First-principles data

At the RPBE on rescaled r2SCAN geometries level, one C atom captured by the N monovacancy in ZrN in Fm-3m (C in 6-fold Zr coordination) (remark: not checked against measurements) shows a ZPE-uncorrected E_bind(C_i–vacancy) with attraction taken as positive of 5.55 eV and an Eb(C–vacancy) for interstitial C (positive = bound, incl. r²SCAN ZPE) of 5.55 eV.

At the ωB97M-V//ωB97X-D3(BJ) level, the gas-phase dissociative electron attachment e⁻ + BCl2(dmae) → BCl2⁻ + dmae (dmae: 2-dimethylaminoethoxo) (remark: not checked against measurements) shows a thermochemical reaction threshold ΔE(0 K) of 5.01 eV.

According to scalar-relativistic r2SCAN, a two-atom system of uncharged C and Si in free space (most stable electronic state found) has an ε_HOMO(R = 0.3 Å) of -8.94 eV, an ε_HOMO(R = 0.35 Å) of -8.27 eV, an ε_HOMO(R = 0.4 Å) of -7.67 eV, an ε_HOMO(R = 0.45 Å) of -7.24 eV, an ε_HOMO(R = 0.5 Å) of -6.98 eV and an ε_HOMO(R = 0.6 Å) of -6.82 eV.

According to HISS, the O-site F dopant in amorphous InGaZnO (In/Ga/Zn = 4/2/3) (threefold O site in the pristine host, with Ga at 1.83 Å, Zn at 2.03 Å and In at 2.18 Å) (remark: a learned potential made the glass; not checked against measurements; one site in one model) has a transition level ε(+1/-1) measured down from the CBM of -0.88 eV.

According to r2SCAN+rVV10, P42/nmc tetragonal Hf0.5Zr0.5O2 containing 12.5% gadolinium and 12.5% niobium on the metal sites (stress-free, Hf12Zr12Gd4Nb4O64 SQS supercell, one configuration) has a CN_eff(Gd) of 7.8, an average bond length of Gd of 2.343 angstrom, a CN_eff(Hf) of 6.7, an average bond length of Hf of 2.145 angstrom, a CN_eff(Zr) of 6.6 and an average bond length of Zr of 2.150 angstrom.

At the a collision-limit estimate on ωB97M-V//PBE0-D3(BJ) level, the gas-phase reaction GaCp → Ga + Cp (remark: not checked against measurements) shows an upper-bound log10 k(p→∞) at 200 °C, with k in s⁻¹ of -21.0, an upper-bound log10 k(p→∞) at 300 °C, with k in s⁻¹ of -14.3 and an upper-bound log10 k(p→∞) at 400 °C, with k in s⁻¹ of -9.5.

According to transition-state theory on r2SCAN+rVV10, the reaction Mo(CO)5* + H2 → Mo(CO)5(H2) (which leaves the surface) on Cu2O(100) with 5.6 bridging OH per nm² (a model of copper's native oxide), carrying the product of Mo(CO)6 → Mo(CO)5* + CO (surface cell area 1.43 nm², p = 10 Pa) (remark: not checked against measurements; an upper limit) has an Arrhenius Ea of the reaction from the adsorbed state at 250 °C of 0.77 eV, a log10 A (s⁻¹), reaction from the adsorbed state, 250 °C of 10.8, a log10(k/s⁻¹) from the adsorbed state at 250 °C of 3.4, a log10 of the reverse rate constant in s⁻¹ at 250 °C of 10.4 and a log10 of the reactive sticking coefficient at 250 °C of -8.6.

According to optB88-vdW//r2SCAN+rVV10, an inhibitor layer of acetylacetone (enol) (bound by Hacac + OH* → C5H7O2* + H2O) on amorphous Ta2O5 with 4.7 OH per nm² (1.27 nm² cell) (remark: r2SCAN+rVV10 missed its lab check on layers' densities and losses; one patch of a glass that a learned potential made; the slab has a lower form) has an areal density at saturation (limit: no sites left, or further molecules bound more than 1.0 eV less strongly than the first) of 3.1 molecules per nm².